[PBE0-D3(BJ)] gaseous CrF4: central-atom-to-ligand Cr-F distance = 1.699 angstrom, intrinsic atomic orbital charge on the central Cr = 1.85 e, q_Bader(Cr), central atom = 2.27 e
[ωB97X-D3(BJ)] gaseous CrF2, name: chromium difluoride: Cr–F distance (center to ligand) = 1.780 angstrom, F–Cr–F angle = 137 degrees